the gas-phase silylation Co(acac)2 + Si2H6 → Co(SiH3)(acac) + SiH3OC(CH3)(CHC(CH3)(O)), acac: acetylacetonate / PW6B95-D3(BJ)//ωB97X-D3(BJ) (remark: not checked against measurements) / enthalpy change of the reaction at 298 K 131.5 kJ mol⁻¹
protonolysis reaction Hf(CH3O)4(g) + HI(g) → Hf(CH3O)3I(g) + CH3OH(g) / PW6B95-D3(BJ)//ωB97X-D3(BJ) (remark: the same calculation in ωB97M-V missed its lab check on transition metals' reaction enthalpies) / enthalpy change of the reaction at 298 K -27.5 kJ mol⁻¹
gas-phase abstraction from SiH(CH3)3 by CH3 to form Si(CH3)3 and CH4 / CCSD(T)//ωB97X-D3(BJ) / enthalpy change of the reaction at 298 K -40.8 kJ mol⁻¹
the gas-phase ligand exchange WH(CH3)5 + AlH3 → WH2(CH3)4 + AlH2(CH3) / CCSD(T)//ωB97X-D3(BJ) (remark: not checked against measurements) / enthalpy change of the reaction at 298 K -47.2 kJ mol⁻¹
gas-phase addition Mo((CH3)3CN)2Cl2 + HI → Mo((CH3)3CNH)((CH3)3CN)Cl2I / r2SCAN-D4//ωB97X-D3(BJ) (remark: not checked against measurements) / enthalpy change of the reaction at 298 K -76.6 kJ mol⁻¹
protonolysis reaction TaCl5(g) + PH3(g) → Ta(PH2)Cl4(g) + HCl(g) / CCSD(T)//ωB97X-D3(BJ) (remark: the same calculation in ωB97M-V missed its lab check on transition metals' reaction enthalpies) / enthalpy change of the reaction at 298 K 79.6 kJ mol⁻¹
exchange reaction WH2Cl4(g) + SiH4(g) → WH3Cl3(g) + SiH3Cl(g) / ωB97M-V//ωB97X-D3(BJ) (remark: not checked against measurements) / enthalpy change of the reaction at 298 K -55.0 kJ mol⁻¹ / Gibbs free energy of reaction at 100 °C and 1 bar -59.4 kJ mol⁻¹ / Gibbs free energy of reaction at 200 °C and 1 bar -60.7 kJ mol⁻¹ / Gibbs free energy of reaction at 300 °C and 1 bar -61.9 kJ mol⁻¹ / Gibbs free energy of reaction at 400 °C and 1 bar -63.1 kJ mol⁻¹
gas-phase abstraction from NiCl2 by SiCl3 to form NiCl and SiCl4 / PW6B95-D3(BJ)//ωB97X-D3(BJ) (remark: the same calculation in ωB97M-V missed its lab check on transition metals' reaction enthalpies) / enthalpy change of the reaction at 298 K -98.7 kJ mol⁻¹